Calculated properties

Crystal  Method  Remark  Result
reaction RuCl4* + Si* → RuCl3* + SiCl* on Ru/Si-terminated CsCl-type RuSi(110)  rev-vdW-DF2  the barrier may be too low, as DFT didn't follow the whole path  Ru-Cl bond length in the transition state (breaking bond) 2.41 Å; d(Cl–Si) at the transition state for the incipient bond 2.29 Å; ν‡ (magnitude of the imaginary frequency, fixed slab) 43 cm⁻¹; Bader charge on the adsorbate in the transition state (net) -0.91 e; zero-point vibrational energy correction to the forward reaction barrier -0.01 eV
elementary step RuCl4* + AlCl3* → AlCl4* + RuCl3* on Al-terminated RuAl(100)  rev-vdW-DF2  close to its periodic image, so may depend on the cell's size  Ru-Cl bond length in the transition state (breaking bond) 3.22 Å; d(Cl–Al) at the transition state for the incipient bond 4.36 Å; ν‡ (magnitude of the imaginary frequency, fixed slab) 56 cm⁻¹; Bader charge on the adsorbate in the transition state (net) -3.30 e; zero-point vibrational energy correction to the forward reaction barrier -0.01 eV